Simulation summary

Formula & Space group & System & Theory & Remark & Overall reaction energy per removed atom [eV] \\
\hline
glassy AlF$_{3}$ & - & reaction Al* + 3 F* + HCl(g) → Al vacancy + AlF2Cl(g) + HF(g) at a top Al atom (originally bonded to 5 F), 1.39 nm² slab cell & r2SCAN+rVV10 & this method missed its lab check on which materials etch; one site of one small amorphous model & 4.60 \\
amorphous Al$_{2}$O$_{3}$ with 7.2 F/nm² & - & reaction Al* + 3 F* + HCl(g) → Al vacancy + AlF2Cl(g) + HF(g) at a top Al atom (originally bonded to 2 O and 2 F), 1.11 nm² slab cell & RPBE//r2SCAN+rVV10 & r2SCAN+rVV10 missed its lab check on which materials etch; one patch of a glass that a learned potential made; the surface is metastable, as it has a lower form & 1.95 \\
solid HfF$_{4}$ & C2/c & etch reaction HfF4(s) + 3 H(Me2amd)(g) → HfF(Me2amd)3(g) + 3 HF(g) (Me2amd = N,N'-dimethylacetamidinate) & rev-vdW-DF2//r2SCAN+rVV10 & only r2SCAN+rVV10 has a lab check's verdict & 3.29 \\